Calculations on Cd1 O5 Se2 (C2/c, monoclinic) with HSE06@PBE yield a computed band gap of 4.5 eV.
Calculations on Ge2 I3 S2 Sb1 (Cmcm, orthorhombic) with LDA yield a computed band gap of 0.6 eV.
Calculations on Nb2 Pd3 Se8 (Pbam, orthorhombic) (+1% biaxial strain in the (001) plane) with rev-vdW-DF2 yield a computed band gap of 0.6 eV.
With LDA, we obtain for TaNiAl2 (I-4m2) (+1% uniaxial strain along [110]) a computed band gap of 0.0 eV.